Computed values

ThCr2Si2-type YIr$_2$Si$_2$ by DFT (r2SCAN) → superconducting transition temperature for μ* = 0.10 0.32 K, superconducting transition temperature for μ* = 0.16 0.00 K
Ba3MnTi2O9 [P63mc], at 600 K by r²SCAN+U → frequency below which phonons contribute 50% of κ$_L$ 61 cm⁻¹, frequency below which phonons contribute 90% of κ$_L$ 220 cm⁻¹